Computed values

r²SCAN with HSE06 band edges gives chlorine substituting for sulfur in InS (indium monosulfide) (Pnnm) (at the chemical potential limit most favorable to the defect) an E_f(q = -1, E_F = E_VBM) of 3.07 eV.
r²SCAN with HSE06 band edges predicts that a germanium-on-hafnium antisite in HfGe₂O₆ (C2/c) (at the chemical potential limit most favorable to the defect) has an E_f(q = +1, E_F = E_VBM) of -0.13 eV, an E_f(q = 0, E_F = E_VBM) of 0.95 eV, an E_f(q = -1, E_F = E_VBM) of 5.97 eV and an E_f(q = -2, E_F = E_VBM) of 10.78 eV.